Simulation summary

With r2SCAN on HSE06 geometries, we obtain for the Os_Si defect in β-Si₃N₄ (charge +1, spin 1/2, about Cs symmetry, nucleus: Os with 4 N at 1.84 to 1.96 Å, part of the defect and with the most spin) (remark: transition-metal guests' couplings missed their lab check; the orbital term is left out, and may be large; the isotropic part lacks core polarization; in a test radical the isotropic part was over 25% off the all-electron value) a ¹⁸⁹Os anisotropic hyperfine parameter b (A∥ = a + 2b) of -63.4 MHz.
With DD-RSH-CAM, we obtain for the Br_O defect in B-Ta₂O₅ (C2/c, #15) (Wyckoff position 4e, coordinated by 2 Ta at 1.91 Å on average) a nearest-neighbour Br–O distance, charge state +7 of 1.68 angstrom and a Br dopant offset from the lattice site at q = +7 of 2.25 angstrom.